Simulation summary

Formula	Space group	Theory	c44 [GPa]	Voigt-Reuss-Hill Poisson ratio ν_VRH	Polycrystalline longitudinal sound velocity [km s⁻¹]	Polycrystalline transverse sound velocity [km s⁻¹]	θD from the mean sound velocity [K]
ZnSiO3 (zinc metasilicate)	R3c, #161	rigid-ion Morse (force field)	50.44	0.326	7.384	3.754	605.5
TlAlSSe	R3m	SevenNet-l3i5 (machine-learned potential)	17.33	0.304	3.446	1.827	214.3